{"formula": "Hf₄SSe₅Te₂", "sg": "P3m1", "case": "neutral antisite Se on the Te sublattice (site 1 of 2), pure-element reservoirs, 36-atom supercell", "xc": "r2SCAN+D3(BJ)", "defect formation energy [eV]": -0.9}
{"formula": "Cu₂MgSr", "sg": "P6₃/mmc", "case": "neutral antisite Cu on the Mg sublattice, pure-element reservoirs, 32-atom supercell", "xc": "DFT-HSE06", "remark": "doubtful: it includes the strain energy of another functional's geometry", "defect formation energy [eV]": 0.1}
{"formula": "CsPd2F5", "sg": "C2/c", "case": "neutral H interstitial, 32-atom cell, from the pure elements", "xc": "PET-MAD-S 1.6 (machine-learned potential)", "defect formation energy [eV]": -0.9}
{"formula": "SrPt4ZnSb", "sg": "P-1", "case": "neutral Pt vacancy (site 3 of 4), 42-atom cell, from the pure elements", "xc": "DFT-r2SCAN", "defect formation energy [eV]": 2.1}
{"formula": "Au5Ag3In6Sn2", "sg": "Pmm2", "case": "neutral Sn-on-In antisite (site 1 of 4), 32-atom cell, from the pure elements", "xc": "DFT-r2SCAN", "defect formation energy [eV]": 0.2}
{"formula": "GaHf₃N", "sg": "Cmcm", "case": "neutral Hf-site vacancy (15-fold site), pure-element reservoirs, 30-atom supercell", "xc": "DFT-HSE06", "remark": "doubtful: it includes the strain energy of another functional's geometry", "defect formation energy [eV]": 3.2}
{"formula": "Ca₅InSi₂", "sg": "Fmmm", "case": "neutral In-site vacancy, pure-element reservoirs, 32-atom supercell", "xc": "DFT-r2SCAN", "defect formation energy [eV]": 1.6}
{"formula": "Al₂SrTe₄", "sg": "I422", "case": "neutral Al-site vacancy, pure-element reservoirs, 28-atom supercell", "xc": "DFT-HSE06", "remark": "doubtful: it includes the strain energy of another functional's geometry", "defect formation energy [eV]": 3.6}
{"formula": "Ag₂Al₉Ti", "sg": "P4/mmm", "case": "neutral Ag-site vacancy, pure-element reservoirs, 48-atom supercell", "xc": "PET-OMAD-S (machine-learned potential)", "defect formation energy [eV]": 0.3}
{"formula": "CoIr₂Sc₃Sn₃", "sg": "P6̄2m", "case": "neutral Sc-site vacancy, pure-element reservoirs, 27-atom supercell", "xc": "DFT-HSE06", "remark": "doubtful: it includes the strain energy of another functional's geometry", "defect formation energy [eV]": 4.2}
{"formula": "N₃Sr₃V", "sg": "Cmcm", "case": "neutral Sr-site vacancy (site 2 of 2), pure-element reservoirs, 28-atom supercell", "xc": "DFT-PBEsol", "defect formation energy [eV]": 3.5}
{"formula": "CuIrMg₄", "sg": "P4/mmm", "case": "neutral antisite Mg on the Cu sublattice, pure-element reservoirs, 24-atom supercell", "xc": "DFT-r2SCAN", "defect formation energy [eV]": 0.6}
{"formula": "ordered Hg₀.₅Zn₀.₅Se", "sg": "P4̄m2", "case": "neutral O in an interstitial position, pure-element reservoirs, 32-atom supercell", "xc": "DFT (LDA)", "remark": "doubtful: it includes the strain energy of another functional's geometry", "defect formation energy [eV]": -0.1}
{"formula": "Hf₆In₂Pt", "sg": "P6̄2m", "case": "neutral Hf-site vacancy (14-fold site), pure-element reservoirs, 27-atom supercell", "xc": "SevenNet-0 (machine-learned potential)", "defect formation energy [eV]": 2.1}
{"formula": "Al₃CrGe₂Hf₃", "sg": "P31m", "case": "neutral Hf self-interstitial, pure-element reservoirs, 27-atom supercell", "xc": "DFT-r2SCAN", "defect formation energy [eV]": 4.3}
{"formula": "Ga₃InSe₄Te₂", "sg": "Cm", "case": "neutral In self-interstitial, pure-element reservoirs, 30-atom supercell", "xc": "DFT-PBEsol", "defect formation energy [eV]": 1.4}